According to r2SCAN+rVV10//rev-vdW-DF2, HCOOH adsorbed on Ru(10-15) precovered with 1.2 dmbd per nm² (1.69 nm² cell, dmbd: 2,3-dimethylbutadiene) (remark: the same calculation in rev-vdW-DF2 missed its lab check on clean surfaces; an adsorbed state may be short-lived) has an energy of adsorption (negative = exothermic) of -1.60 eV.

According to RPBE//rev-vdW-DF2, N2H4 adsorbed on Ir(111) precovered with 1.9 (EtCp) per nm² (1.61 nm² cell) (remark: the same calculation in rev-vdW-DF2 missed its lab check on clean surfaces) has an energy of adsorption (negative = exothermic) of -0.52 eV.